DFT results

We ran DFT (PBE) on NiCo3Si8 (space group C2/m) and found that its density of states within about 0.4 eV of the Fermi level is 0.282 states/eV per atom.
We ran DFT (PBE) on NbVO4 (space group Pmmm) (spins alternating (001) planes) and found that its density of states within about 0.4 eV of the Fermi level is 0.626 states/eV per atom, its spin polarisation near the Fermi level is 2.81 %, its largest spin moment on one atom is 1.543 μB and its energy relative to the ferromagnetic start is 98.27 meV per V atom.